{"compound": "Mg2CdPt3Zn2", "space_group": "Immm", "method": "SevenNet-0 (machine-learned potential)", "enthalpy of formation [eV atom⁻¹]": -0.56}
{"compound": "monoclinic ordered BCl0.5Br2.5", "space_group": "Pm", "method": "r2SCAN", "remark": "doubtful: it includes the strain energy of another functional's geometry", "enthalpy of formation [eV atom⁻¹]": -0.79}
{"compound": "hexagonal ordered Cu3Al0.5Ga0.5", "space_group": "P-6m2", "method": "SCAN+rVV10", "enthalpy of formation [eV atom⁻¹]": -0.19}
{"compound": "orthorhombic B2NAs", "space_group": "Pmn21", "method": "r2SCAN", "enthalpy of formation [eV atom⁻¹]": -0.01}
{"compound": "Sc5TiW2Zn4", "space_group": "I4mm", "method": "r2SCAN+D3(BJ)-ATM", "enthalpy of formation [eV atom⁻¹]": -0.13}
{"compound": "A15 Ti3Ir", "space_group": "Pm-3n", "method": "rMS-RPBEl", "enthalpy of formation [eV atom⁻¹]": -0.58}
{"compound": "trigonal MgBa2H6", "space_group": "P-3m1", "method": "WC", "enthalpy of formation [eV atom⁻¹]": -0.50}
{"compound": "NiAl2", "space_group": "Cmcm", "method": "PET-OMat-S (machine-learned potential)", "enthalpy of formation [eV atom⁻¹]": -0.37}
{"compound": "orthorhombic GaAl3N2P2", "space_group": "Cmm2", "method": "HSE06", "enthalpy of formation [eV atom⁻¹]": -0.67}
{"compound": "trigonal Zn2Au2Ba3As4", "space_group": "P-3m1", "method": "HSE06", "enthalpy of formation [eV atom⁻¹]": -0.91}
{"compound": "Zr2MoPd", "space_group": "P4/mmm", "method": "MACE-MPA-0 (machine-learned potential)", "enthalpy of formation [eV atom⁻¹]": -0.41}
{"compound": "hexagonal CuLaO2", "space_group": "P63/mmc", "method": "PBEsol", "enthalpy of formation [eV atom⁻¹]": -2.33}